SnSr<sub>6</sub>SiNF [F-43m] | r²SCAN0 | calculated bandgap: 1.1 eV
ZnHfN<sub>2</sub> (zinc hafnium nitride) [R-3m] | PET-OMat-S (machine-learned potential) | G<sub>VRH</sub>: 60.32 GPa | E<sub>VRH</sub>: 161.1 GPa | energy difference ΔE with respect to the P3m1 phase: 74.45 meV atom⁻¹ | ν (Hill average): 0.336